AgHg2RhF8 in P2/m, No. 10 by r2SCAN+rVV10 → electron effective mass 0.59 m₀
Ba3Sc2WO9 in P-3m1, No. 164 by r²SCAN → electron effective mass 1.10 m₀